Benchmark for Al2(SeO4)3 (R-3)

Density: calculated: DFT-r2SCAN 3.61 g/cm³; DFT-HSE06 3.57 g/cm³ | lab: 3.62 g/cm³ (rhombohedral, powder, X-ray density); 3.56 g/cm³ (rhombohedral, powder)